Computed values

Crystal, Space group, System, observed, Theory, Calculated band gap [eV]
eta2-AlCu, "C2/m, monoclinic", (100)-plane biaxial strain: +2.4%, "unstrained AlCu (C2/m): band gap = 0 eV (metallic, no gap)", DFT (PBEsol), 0.00
InGa3Al2N6, Cm, -, -, HSE06@PBE, 2.97
GeBiSbTe4, -, two-dimensional structure, -, HSE06@PBE, 0.76
La4N2Se3, Pnnm, on the lattice of La4N2S3, -, DFT (PBE), 1.01
HfSiO4 (hafnium silicate), "Cmmm, orthorhombic", at 4.5 GPa, HfSiO4 (amorphous) at ambient pressure: band gap = 6.0 eV, GW (G0W0@PBE), 3.81
Zr4S5Se3, "Pm, monoclinic", -, -, PBE+D3(BJ), 0.00
Ga2AlP2As, "P3m1, trigonal", at 6 GPa, -, HSE06@PBE, 2.02
β-silicon nitride, -, relaxed from P63, Si3N4 (amorphous): band gap = 5.0 eV (stoichiometric), HSEsol, 5.66
Ge5SnN8, "Pm, monoclinic", -, -, HSE06@PBE, 2.85
zinc blende SnGe, -, "-1.5% biaxial strain parallel to (110), zero out-of-plane strain", -, DFT-LDA, 0.00
AuSbAsCl, P3m1, at 6 GPa, -, r2SCAN+rVV10, 0.00
Sc3GaN4, R-3m, -, -, LDA (VWN), 0.40